Calculated properties

| crystal | symmetry | case | theory | remark | result |
|---|---|---|---|---|---|
| cubic In<sub>2</sub>O<sub>3</sub> | - | lithium-for-indium substitution, charge -1, spin 1/2, on the In site with 6 O at a mean 2.19 Å, about C1 symmetry, nucleus: In with 6 O at 2.13 to 2.28 Å, 4.77 Å from the atom with the most spin | HSE06 | this charge is never the stable one | e²Qq/h of ¹¹⁵In -95.1 MHz; quadrupole asymmetry parameter 0.88; spin-up minus spin-down electron count in the atom's Voronoi cell 0.000 electrons; local s-channel spin population (PAW-sphere projection) -0.001 electrons; N<sub>d</sub>↑ − N<sub>d</sub>↓ in the atom's PAW sphere 0.002 electrons |
| InGaZnO4 | P2/m | Zn on Ga's site next to Zn on Ga's site, Ga and Zn ordered in rows, charge -1, spin 1/2, about Cs symmetry, nucleus: In with 6 O at 2.16 to 2.21 Å, 3.28 Å from the atom with the most spin | HSE06 | - | e²Qq/h of ¹¹⁵In 148 MHz; quadrupole asymmetry parameter 0.33; spin-up minus spin-down electron count in the atom's Voronoi cell -0.002 electrons; local s-channel spin population (PAW-sphere projection) -0.001 electrons; l = 1 component of the spin population in the atom's PAW sphere -0.001 electrons |